First-principles data

Y4Rh3 (space group I-43d, no. 220) by DFT-r2SCAN -> net magnetic moment μ 0.00 μ_B/atom
HfNb (space group Imma, no. 74) by DFT-r2SCAN -> net magnetic moment μ 0.00 μ_B/atom
Sb2Te2S (space group R3m), temperature: 300, bands: hse06, carriers: holes, doping: 19 by strained cells' stresses (r2SCAN+rVV10) -> longitudinal elastic constant cl (input to AMSET) 49 GPa
Ca4GeSi (space group Cmmm), (310) surface by DFT-r2SCAN (remark: perhaps lowered by a distortion) -> specific surface energy 0.58 J/m2
KHI2 (space group I4/mcm, no. 140) by r2SCANh -> heat of formation -0.87 eV atom⁻¹
Li3B4C4 (space group P2/m, no. 10) by DFT-r2SCAN -> shear modulus G 85 GPa, elastic modulus 211 GPa
HoNiZnSi2 (space group P4/nmm, no. 129) by DFT-r2SCAN -> mean atomic volume 15.8 A^3/atom
RbAuH3(112) (space group I4/mmm, no. 139) by r2SCAN+rVV10 -> specific surface energy 0.30 J/m2